Simulation summary

a-InGaZnO (In:Ga:Zn = 3:1:1), O atom (bonded to 3 In; to 4 In without the defect; 2.57 Å from the defect) at an O vacancy holding two H (charge +2; as one H on metal and a hydroxyl; the missing O was bonded to 3 In; nearest metals In at 1.8 Å, In at 2.5 Å, In at 2.7 Å, Zn at 3.3 Å and In at 3.5 Å) by HSE06 on r²SCAN geometries (remark: such values missed their lab check; a learned potential made the glass) => C_Q (e²qQ/h) of ¹⁷O 3.34 MHz
gaseous PH by PBE0-D3(BJ) => molecular dipole 0.44 D, E_HOMO -7.40 eV, calculated HOMO-LUMO separation 4.52 eV, zero-point correction 14.2 kJ mol⁻¹, standard molar entropy at 298 K 196 J/(mol K), harmonic frequency of the strongest IR band 2372 cm⁻¹
bare Mo(110), reaction MoO2Cl2 → MoO2Cl* + Cl* at a full inhibitor layer of 1,3-dimethylimidazol-2-ylidene (bound by IMe → C5H7N2* + ½ H2; 2.6 per nm²), less one molecule per cell,, 1.54 nm² cell by rev-vdW-DF2//r²SCAN+rVV10 (remark: not checked against measurements; a structure isn't fully relaxed; from a constrained structure, not a true saddle; its electronic state is in doubt) => transition-state energy relative to the separated reactants -3.87 eV, Ea from the adsorbed state 0.89 eV
Al-N bond breaking by H2O, with assistance from NH3, in the water-solvated Al(OH)2(H2O)-NHAl(OH)2(H2O) cluster model of AlN, 3 further explicit waters, etchant at 1 mol/L, hydrolysis by PBE0-D3(BJ)/SMD//B3LYP-D4 (remark: this method missed its lab check; the metal has fewer neighbors than in many solids, so may react far more easily than its film; the metal may hold too few waters; ωB97M-V's barriers on metals are below measured ones; forms with a further bridge, which can be much lower, were left out) => activation free energy at 25 °C (largest rise from the reactants or any earlier minimum) 55.9 kJ mol⁻¹, log10 of the reaction rate per bond in 1/s from the Eyring equation at 25 °C with 1 M etchant 3.0